DFT results

crystal	symmetry	case	method	remark	result
BAs	F-43m	B-site Cd at the 90° As-core Shockley partial, Burgers vector 1/6⟨112⟩, line along ⟨110⟩, glide plane (111), core structure: glide set, with the double-period reconstruction, one defect per 13.5 Å of line	r2SCAN meta-GGA	not checked against measurements	bulk defect level (0/-1) above E_v 0.16 eV
Ge	Fd-3m	P_Ge at the 90° Shockley partial, Burgers vector 1/6⟨112⟩, line along ⟨110⟩, glide plane (111), core structure: glide set, with the single-period reconstruction, one defect per 16.1 Å of line	r2SCAN meta-GGA	not checked against measurements	+1/-1 charge-state transition energy at the dislocation core, referenced to the bulk valence band edge 0.13 eV